Computed values

Crystal, Space group, System, Functional, Remark, Result
Pca2₁ ZrO2 with In on 6.25% and Nb on 6.25% of the cation sites, -, "0 GPa, Zr28In2Nb2O64 quasirandom supercell, single configuration", r²SCAN+rVV10, not checked against measurements, VRH bulk modulus 202 GPa; G_VRH 105 GPa
pair of neutral Mg and Pd atoms in vacuum, -, for the lowest-energy unrestricted determinant found, scalar-relativistic Hartree-Fock, unlike r2SCAN's, excess of α over β electrons at an interatomic distance of 0.6 Å 4; excess of α over β electrons at an interatomic distance of 1.1 Å 2
Mo(110) with adsorbed Mo(C6H6)(CO), -, -, rev-vdW-DF2, "this method missed its lab check; close to its periodic image, so may depend on the cell's size", "formation energy (reference phases: Mo(s), CH4(g), H2O(g), H2(g)) 5.10 eV"
gas-phase dissociative electron attachment e⁻ + Ti(vinyl)Cl3 → Ti(vinyl)Cl2 + Cl⁻, -, -, r²SCAN-D4//ωB97X-D3(BJ), not checked against measurements, thermodynamic threshold (T = 0 K) 0.69 eV
N loss from Ta(CH3O)3N* to give Ta(CH3O)3* and N* on N-terminated ε-TaN(10-11), -, -, rev-vdW-DF2, the saddle is mainly another motion than the bond's breaking, "length of the breaking Ta-N bond in the transition state 3.39 Å; rigid-slab imaginary frequency at the first-order saddle point, given as a positive number 116 cm⁻¹; net Bader charge on the adsorbate in the activated complex -1.03 e; zero-point vibrational energy correction to the forward reaction barrier -0.02 eV"
"wurtzite AlN alloyed with B and La at 4.17% and 4.17% of the cation sites, respectively", -, "0 GPa, Al44B2La2N48 quasirandom supercell, single configuration", DFT-HSE06, the same calculation in r2SCAN+rVV10 missed its lab check, ion-clamped dielectric constant perpendicular to c 4.39; high-frequency dielectric constant parallel to the c axis 4.52
α-cristobalite SiO2 (101) with silanol number αOH = 4.9 nm⁻² (single silanols), -, "surface Si atom (bonded to 3 O, and to F of the adsorbate; 1.8 Å below the adsorbate-free surface's top heavy atom) beside reacted ClF3 (split into ClF2HO (with OH from the slab, with no bond to the surface) and F (on Si)), surface coverage 0.61 nm⁻²", PBEsol ΔSCF on r²SCAN+rVV10 geometries, "its lab check passed, but had no case like this; other products may be lower", "Si 2p3/2 BE (vs. E_vac of the adsorbate-free surface, one-point calibration to experiment) 108.83 eV; ΔBE(Si 2p3/2) vs. the substrate peak 0.43 eV"
β-Si3N4, -, "N vacancy adjacent to substitutional P on the Si site (V_N–P_Si), q = +1, S = 1/2, 3-fold coordinated N site with a mean Si–N distance of 1.74 Å, approximate C1 symmetry", DFT-HSE06, this charge is never the stable one, total spin population on the N atoms 0.34 electrons; total spin population on the P atoms 0.28 electrons; total spin population on the Si atoms 0.38 electrons
the reaction C2H4* + O* → CH2CH* + OH* on Rh(211), -, -, r²SCAN+rVV10//rev-vdW-DF2, not checked against measurements; the slab's lower magnetic state isn't used, energy of reaction with all species adsorbed separately -0.17 eV
the gas-phase dissociation WF6⁻ → WF5⁻ + F, -, -, ωB97M-V//ωB97X-D3(BJ), not checked against measurements, dissociation energy (T = 0 K) 5.77 eV
OH-terminated amorphous HfO2 (6.7 OH nm⁻²), -, "reaction SiPh(OMe)3 → SiPh(OMe)2* + OMe* (SiPh(OMe)3 = trimethoxy(phenyl)silane), slab cell with a surface area of 1.19 nm²", optB88-vdW//r²SCAN+rVV10, not checked against measurements; one patch of a glass that a learned potential made; other bonds change too, adsorbed-product state energy with respect to the isolated reactants -1.65 eV
splitting of SiBrN(CH3)2* into N(CH3)2* and SiBr* on the TaSi2(10-12) surface with silicon as the outermost layer, -, -, harmonic transition-state theory on rev-vdW-DF2, this method missed its lab check on barriers, log10 of the rate constant of the forward reaction in s⁻¹ at 200 °C 8.7; log10 of the rate constant of the forward reaction in s⁻¹ at 300 °C 9.5; log10 of the rate constant of the forward reaction in s⁻¹ at 400 °C 10.0; log10 of the backward rate constant in site⁻¹ s⁻¹ at 300 °C and unit coverages 7.6
tetragonal (P42/nmc) Hf0.5Zr0.5O2 with Ce on 6.25% of the cation sites, -, "clamped to the polar phase's (111) plane at -1% biaxial strain, in its own lowest orientation, one quasi-random Hf15Zr15Ce2O64 cell", DFT (LDA), not checked against measurements, average high-frequency dielectric constant ε∞ 5.58
SiC, P63mc, "interstitial Cu at the single Shockley stacking fault (4,2) on (0001), 6H polytype, Zhdanov numbers counted towards the Si face, charge +1", DFT-r2SCAN, not checked against measurements, "ΔE_seg (most stable site in or adjacent to the polar fault vs. the side where the guest is lower in energy, < 0 if bound) -0.003 eV"
hexagonal GaN, -, "substitutional As on the N site (As_N), charge 0, atom: As with 4 Ga at 2.25 to 2.26 Å, part of the defect", PBEsol ΔSCF on r²SCAN geometries, such values missed their lab check, As 3d binding energy minus that of arsenic substituting for gallium in charge state +2 -4.71 eV
hydrogen-terminated Ge(110) surface, -, "reaction H* + H* → H2(g) (recombinative desorption) at two bonded surface atoms (Ge-H and Sn-H), lateral cell area of 1.36 nm²", HSE06-D3(BJ)//r²SCAN+rVV10, r2SCAN+rVV10 missed its lab check on barriers; a higher saddle may lie on the way; the surface rearranged as it relaxed, "ΔE‡ 1.98 eV; energy barrier of the reverse surface reaction, from adsorbed products 1.05 eV"